Calculated properties

According to PBEsol, one adsorbed Rh atom at an A-type step (square microfacet) of Rh(111) with an alternating Rh–Sb step edge (remark: the adatom is metastable, as it's lower once it enters or rearranges the surface; the added element's arrangement is assumed) has an adatom energy at the step bottom relative to the terrace of -1.182 eV. At the RPBE level, a single Cu adatom at an Ti-substituted close-packed step of Cu(100), with every second edge atom replaced by Ti (remark: the added element's arrangement is assumed) shows an adatom energy at the step bottom relative to the terrace of -0.429 eV. According to PBEsol, one adsorbed Ir atom at an A-type step (square microfacet) of Ir(111) with an alternating Ir–Ge step edge (remark: the adatom is metastable, as it's lower once it enters or rearranges the surface; the added element's arrangement is assumed) has an adatom energy at the step bottom relative to the terrace of -1.561 eV. According to PBEsol, a single Ru adatom at a B step of stepped Ru(0001) (triangular microfacet, every third step-edge site being Mn) (remark: functionals disagree on its spin; the added element's arrangement is assumed) has an adatom energy at the step bottom relative to the terrace of -0.605 eV.